Within r2SCAN molecular dynamics, the recoil ejection of F from the surface of (110)-oriented molybdenum with 10.7 × 10¹⁴ fluorine atoms/cm² added to its bare surface (T = 0 K, cell area A = 0.84 nm², E_recoil = 5.576 eV, outward and ⊥ surface, outermost F bound to 2 substrate Mo atoms, single trajectory) is found to have a rise in potential energy 7.44 fs into the simulation of 1.22 eV, a rise in potential energy 16.38 fs into the simulation of 2.81 eV, a rise in potential energy 25.77 fs into the simulation of 3.78 eV, a rise in potential energy 40.13 fs into the simulation of 4.40 eV and a rise in potential energy 57.38 fs into the simulation of 4.61 eV.

the reaction Ir(MeCp)(cod)* → Ir(cyclo[CCH2CH2CHCHCH2CH2CH])(MeCp)* + H* on Ir(211) precovered with 5.5 H per nm² (1.82 nm² cell, cod: 1,5-cyclooctadiene) was studied in rev-vdW-DF2 (remark: this method missed its lab check on clean surfaces' barriers; the barrier may be far too high, as the path may not begin at the reactant's lowest pose; it binds differently on the clean surface), where its E_TS(covered) − E_TS(clean), both relative to the gas phase equals 1.60 eV.

A nearest-neighbor Ge_Zr–Ta_Zr pair in monoclinic ZrO2 (charge 0, spin 1/2, about C1 symmetry, nucleus: Ge with 3 O at 1.84 to 1.86 Å, part of the defect and with the most spin) was studied in r2SCAN on HSE06 geometries (remark: this charge is never the stable one; the isotropic part lacks core polarization), where its ⁷³Ge isotropic HF parameter a equals -1023 MHz and its ⁷³Ge axial hyperfine parameter b (defined by A∥ = a + 2b) equals -15.3 MHz.

An Al_Zr center in ordered Hf0.5Zr0.5O2 (Pc, no. 7) (μ_tot(q = +1) = 2 μB, μ_tot(q = 0) = 1 μB) was studied in HSE06 + one-dimensional multiphonon theory (remark: the same atoms are lower as another defect; the host also self-traps holes; from an extrapolated curve; such values missed their lab check badly, and real capture can be far faster), where its σ_p(T = 300 K) for direct multiphonon capture of a hole at a defect of charge 0 equals 2.3e-15 cm², its σ_p(T = 150 K) for direct multiphonon capture of a hole at a defect of charge 0 equals 1.3e-15 cm², its σ_p(T = 450 K) for direct multiphonon capture of a hole at a defect of charge 0 equals 3.2e-15 cm², its direct multiphonon rate coefficient for hole capture at T = 300 K into the defect with initial charge q = 0 equals 1.7e-08 cm³/s and its thermal activation energy of σ_p near 300 K, hole capture by the defect in charge state 0 equals 0.02 eV.

Within PBE0-D3(BJ)/SMD//B3LYP-D4 with no outer waters, the aqueous conversion of [Ba(HO2)(H2O)8]⁺ (capped square antiprismatic, singlet, ligand bound by 1 OH, protonated at coordinated O) to [Ba(HO2)(H2O)8]⁺ (capped square antiprismatic, singlet, ligand bound by 1 O, protonated at O) (ligand, in any protonation state: peroxide) (remark: not checked against measurements) is found to have a standard free energy change ΔG° at 25 °C of 5.4 kJ mol⁻¹.

The band of the bend of SiH bonded to three Si (mixed with the bend of SiH bonded to Ge and two Si; one mode per cell) beside the reacting site before the step SiH2Cl2(g) → SiHCl2* + H* (at two bonded surface atoms (bare Ge and bare Ge)) on otherwise H-saturated Si(110) surface (supercell cross-section 1.3 nm²) was studied in PBEsol, where its harmonic vibrational frequency equals 601 cm-1.

Within PBEsol on HSE06 geometries, a nearest-neighbor S_N–Zr_Al pair in AlN (charge 0, spin 1, about C3v symmetry, nucleus: Al with 3 N at 1.85 to 1.87 Å and 1 S at 2.19 Å, 3.77 Å from the atom with the most spin, mean of 3 alike) is found to have an e²qQ/h of ²⁷Al of 9.34 MHz and a local spin population from Voronoi analysis of 0.025 electrons.

Within HSE06 on r2SCAN geometries, an O atom (bonded to 3 In; 2.74 Å from the defect) at an O vacancy holding one H (charge +1; as H on metal; the missing O was bonded to 3 In; nearest metals In at 2.2 Å, In at 2.5 Å, In at 2.6 Å, In at 2.8 Å and Ga at 3.0 Å) in indium gallium oxide (amorphous, 3 In per 1 Ga) (remark: such values missed their lab check; a learned potential made the glass) is found to have a nuclear quadrupole coupling constant C_Q of ¹⁷O of 5.85 MHz.

Within r2SCAN+rVV10, ClF3 on GaN(0001) where each top Ga atom carries either OH (three in four) or H2O (one in four) (molecularly adsorbed at 0.95 per nm²) (remark: the slab has an unscreened polarization field; the surface is metastable, as it has a lower form; at best metastable, as a reacted form is lower in r2SCAN+rVV10) is found to have a net Bader charge of the adsorbate of -0.26 e and a vacuum level shift ΔE_vac due to adsorption of 0.65 eV.

A Sb_S center in ordered GeSe0.25S0.75 (P-1, no. 2) (chemically ordered alloy, 2i site, 3 Ge neighbors, mean bond length 2.44 Å) was studied in r2SCAN+rVV10 with HSE06 band edges (remark: this method missed its lab check), where its ε(-/+) − E_v equals 0.29 eV and its E_c − ε(-/+) equals 1.32 eV.

the third intermediate in the aqueous cleavage of the Si-N bond of Si(NH2)2-NH in the ring Si(NH2)2NH(SiH2NH)3 (a cluster model of silicon nitride) by HF with H3O⁺ (3 further explicit waters, etchant at 1 mol/L, its parts already together, associative path; at this point: adduct) was studied in ωB97M-V/SMD//B3LYP-D4, where its Si-N WBO (bond to leaving group) equals 0.56, its IAO-derived charge of the silicon center equals 1.75 e, its IAO charge on the leaving N equals -0.98 e and its Wiberg bond index (WBI) for the new Si-O bond equals 0.78.

A Cl atom (in Cl2HSi; bonded to Si, and to Al of the surface) of reacted SiHCl3 (split into Cl2HSi (on Al) and Cl (on Al)) on bare (111)-oriented aluminum surface (surface concentration Γ = 0.91 nm⁻²) was studied in PBEsol ΔSCF on r2SCAN+rVV10 geometries (remark: its lab check passed, but had no case like this; other products may be lower), where its Cl 2p3/2 binding energy (referenced to the Fermi level, calibrated to one measured line) equals 199.44 eV.